DFT results

gas-phase protolytic ligand exchange between IrF6 and (CH3)2NNH2 forming Ir(CH3N(CH3)NH)F5 and HF; ωB97M-V//ωB97X-D3(BJ); Eckart tunneling factor at the highest transition state at 100 °C, quartet path: 1; Eckart tunneling factor at the highest transition state at 200 °C, quartet path: 1; Eckart tunneling factor at the highest transition state at 300 °C, quartet path: 1; Eckart tunneling factor at the highest transition state at 400 °C, quartet path: 1
exchange reaction Co(CH2CHCH2)(CO)3(g) + SiH(CH3)3(g) → CoH(CO)3(g) + Si(CH2CHCH2)(CH3)3(g); ωB97M-V//ωB97X-D3(BJ); Eckart κ(T) for the highest transition state at T = 100 °C: 1; Eckart κ(T) for the highest transition state at T = 200 °C: 1; Eckart κ(T) for the highest transition state at T = 300 °C: 1; Eckart κ(T) for the highest transition state at T = 400 °C: 1
the gas-phase ligand exchange SiHI2CH3 + Al(CH3)3 → SiI2(CH3)2 + AlH(CH3)2; ωB97M-V//ωB97X-D3(BJ); Eckart κ(T) for the highest transition state at T = 100 °C: 1; Eckart κ(T) for the highest transition state at T = 200 °C: 1; Eckart κ(T) for the highest transition state at T = 300 °C: 1; Eckart κ(T) for the highest transition state at T = 400 °C: 1
the gas-phase reaction Ru(dmpd)2 + Si(OH)(NH2)3 → Ru(OSi(NH2)3)(dmpd) + Hdmpd, second reactant: a molecular model of a silanol on nitride; surface modeled: silicon nitride; Hdmpd: 2,4-dimethyl-1,3-pentadiene, dmpd: 2,4-dimethylpentadienyl; ωB97M-V//ωB97X-D3(BJ); Eckart κ(T) for the highest transition state at T = 100 °C: 1; Eckart κ(T) for the highest transition state at T = 200 °C: 1; Eckart κ(T) for the highest transition state at T = 300 °C: 1; Eckart κ(T) for the highest transition state at T = 400 °C: 1
exchange reaction VCl4(g) + Si2H6(g) → VHCl3(g) + SiH3SiH2Cl(g); ωB97M-V//ωB97X-D3(BJ); Eckart κ(T) for the highest transition state at T = 100 °C: 1; Eckart κ(T) for the highest transition state at T = 200 °C: 1; Eckart κ(T) for the highest transition state at T = 300 °C: 1; Eckart κ(T) for the highest transition state at T = 400 °C: 1
gas-phase abstraction Ta((CH3)3CN)(N(CH3)2)3 + CH3 → Ta(CH3C(CH2)(CH3)N)(N(CH3)2)3 + CH4; ωB97M-V//ωB97X-D3(BJ); Eckart κ(T) for the highest transition state at T = 100 °C: 14; Eckart κ(T) for the highest transition state at T = 200 °C: 4.6; Eckart κ(T) for the highest transition state at T = 300 °C: 2.7; Eckart κ(T) for the highest transition state at T = 400 °C: 2
the gas-phase protolysis SiH2I2 + CH3CH2OH → SiHI2OCH2CH3 + H2; ωB97M-V//ωB97X-D3(BJ); Eckart κ(T) for the highest transition state at T = 100 °C: 4.6; Eckart κ(T) for the highest transition state at T = 200 °C: 2.3; Eckart κ(T) for the highest transition state at T = 300 °C: 1.7; Eckart κ(T) for the highest transition state at T = 400 °C: 1.5
homogeneous gas-phase silylation step VCl4 + SiH4 → V(SiH3)Cl3 + HCl; ωB97M-V//ωB97X-D3(BJ); Eckart κ(T) for the highest transition state at T = 100 °C: 1.3; Eckart κ(T) for the highest transition state at T = 200 °C: 1.2; Eckart κ(T) for the highest transition state at T = 300 °C: 1.1; Eckart κ(T) for the highest transition state at T = 400 °C: 1.1